Computed values

PBEsol on HSE06 geometries gives a Mg–W defect pair (Mg(Hf)–W(Hf)) in monoclinic HfO2 in P21/c (charge +1, spin 1/2, about C1 symmetry, nucleus: Hf with 7 O at 2.03 to 2.21 Å, 2.17 Å from the atom with the most spin) (remark: this charge is never the stable one) a net spin within the atom's Voronoi cell of -0.011 electrons.